Simulation summary

cubic TaNb3(110) slab (space group Fm-3m, no. 225), thickness t = 9.3 Å by PBEsol => avg. NN distance rNN 2.747 Å, distance between the top and bottom atomic planes of the slab 6.782 Å, minimum distance between any two atoms 2.736 Å
γ-CuBr (space group F-43m), (110) surface, 8.1 Å film by HSE06 => VBM depth below vacuum 6.23 eV
orthorhombic Ni2GaAs (space group Pmn21, no. 31) by PET-OMat-S (machine-learned potential) => E_form -0.32 eV/atom
elpasolite K2LiAlF6 (space group Fm-3m, no. 225) by SevenNet-0 (machine-learned potential) => shear modulus (VRH average) 25.37 GPa, Young's modulus (Voigt–Reuss–Hill average) 65.04 GPa, C11 67.38 GPa, C12 40.87 GPa, C44 39.11 GPa, νH 0.282
PtNi3Si4 (space group Pm), neutral Si-on-Ni antisite (site 3 of 3), 32-atom cell, from the pure elements by r2SCAN (remark: doubtful: it includes the strain energy of another functional's geometry) => energy of formation 3.13 eV
monoclinic TaW3N4 (space group C2, no. 5), point defect C_i^×, relative to the pure elements, supercell of 24 atoms by PBE => energy of formation 3.74 eV
orthorhombic AgCuAl2 (space group Pmmm, no. 47), point defect V_Al^×, 32 atoms per supercell by PBEsol => average outward relaxation of the first-neighbor shell around the defect -0.069 Å, maximum change in position of a host atom 0.230 Å
monoclinic In4Ga2AsP5 (space group Cm, no. 8) by PBEsol (remark: doubtful: it relaxed to a cell whose proportions differ from the given one's by over 8%) => E_form -0.25 eV/atom
tetragonal ScTaFeCo (space group P4mm, no. 99) by PBE => electronic density of states near the Fermi level (within about 0.2 eV) 0.594 states/eV per atom, average Fermi velocity 3.208 10⁵ m/s, DOS spin polarization near EF 62.70 %, largest local magnetic moment (spin contribution) 0.849 Bohr magnetons
tetragonal ThCoSi3(100) slab (space group I4mm, no. 107), thickness t = 10.3 Å by r2SCAN => theoretical Eg 0.00 eV
trigonal GaAl2As2P(11-20) slab (space group P3m1, no. 156), thickness t = 4.0 Å by PBEsol => electron affinity (EA) 3.79 eV
NbN, (11-20) film, about 8 Å thick by PBEsol => electronic density of states near the Fermi level (within about 0.2 eV) 0.534 states/eV per atom
rhombohedral TaCo3(0001) slab (space group R-3m, no. 166), thickness t = 16.4 Å by PBEsol => magnetic moment per atom 0.24 Bohr magnetons per atom
monoclinic Y2ScAlGa4N8 (space group C2/m, no. 12) by PET-MAD-S 1.6 (machine-learned potential) => V/N 11.0 Å^3/atom
orthorhombic Ru5Si3(100) slab (space group Pbam, no. 55), thickness t = 7.8 Å by BLYP (remark: doubtful: it includes the strain energy of another functional's geometry) => surface energy γ 1.71 J/m^2
rhombohedral Sr3LaSi8 (space group R32, no. 155), point defect As_Si (site 1 of 2), sublattice concentration 1/16 by PBE => substitution energy -0.25 eV